| Compound | System | Method | Remark | BE(O 1s) relative to E_vac of the surface prior to adsorption (single-line experimental calibration) [eV] | E_B(O 1s) − E_B(substrate O 1s) [eV] |
|---|---|---|---|---|---|
| amorphous Al2O3 surface at a coverage of 7.2 OH per nm² | surface O atom (bonded to H, and to Si of the adsorbate; donating an H bond to O; 1.2 Å below the adsorbate-free surface's top heavy atom) beside reacted SiH2 (turned into H3OSi (with OH from the slab, on Al)), coverage = 0.90/nm2 | HSE06 ΔSCF on r2SCAN+rVV10 geometries | its lab check passed, but had no case like this; one small patch, and a learned potential made the glass; the surface is metastable, as it has a lower form; other products may be lower | 537.02 | 1.03 |